[Stillinger-Weber (force field)] Cd₄HgS₅ (No. 44), biaxially strained by +1% in the (001) plane: mean atomic volume = 25.2 Å³ per atom
[DFT (PBE)] Cs4SnPI3 (P-6m2), +1.5% uniaxial strain along [0001]: mean atomic volume = 58.9 Å³ per atom
[r2SCAN meta-GGA] chromium mononitride (No. 186): calculated bandgap = 0.00 eV
[HSE06@PBE] cadmium diphosphate (No. 12), at p = 3 GPa: calculated smallest valence-to-conduction band gap at the same k-point = 5.666 eV